Computed values

MgCo<sub>2</sub>Pd<sub>9</sub> (I4/mmm) by WC -> density of states N(E) averaged over approximately E<sub>F</sub> ± 0.4 eV 1.287 states/eV per atom, spin polarisation in the vicinity of the Fermi level -45.36 %, maximum spin magnetic moment on a single atom 2.091 Bohr magnetons
Ti<sub>5</sub>TaCo<sub>6</sub> (Cmmm) by GGA-PBEsol -> density of states N(E) averaged over approximately E<sub>F</sub> ± 0.4 eV 1.212 states/eV per atom, spin polarisation in the vicinity of the Fermi level 7.03 %, maximum spin magnetic moment on a single atom 0.719 Bohr magnetons
zeta-Mn2N (Pbcn) by r²SCAN -> density of states N(E) averaged over approximately E<sub>F</sub> ± 0.4 eV 0.465 states/eV per atom, spin polarisation in the vicinity of the Fermi level -3.70 %, maximum spin magnetic moment on a single atom 2.532 Bohr magnetons; vs experimental value: ordered moment 1.6 μB (orthorhombic, for Mn, 120 K)
Ta<sub>2</sub>Nb<sub>2</sub>MoP<sub>5</sub> (P-6m2), -0.75% strain applied along the [11-20] axis by GGA-PBEsol -> density of states N(E) averaged over approximately E<sub>F</sub> ± 0.4 eV 0.297 states/eV per atom, total energy per atom referenced to zero strain 0.716 meV per atom, uniaxial stress (tension positive) -1.863 GPa